crystal, space group, observed, functional, remark, result
cadmium telluride (CdTe), -, refractive index = 2.75 (at 1400 nm), DFT-PBEsol, "of the electrons alone, at long wavelengths", refraction index 3.01; linear birefringence 0.000
defect chalcopyrite ZnGa2S4, I-4, -, PBE0, -, enthalpy of formation -0.88 eV/atom
hP12-tungsten diboride, P6_3/mmc, -, vdW-DF2, -, elastic constant C33 551 GPa; elastic constant C44 181 GPa; elastic constant C66 204 GPa
kesterite CZTS, -, -, r2SCAN0, -, calculated bandgap energy 2.41 eV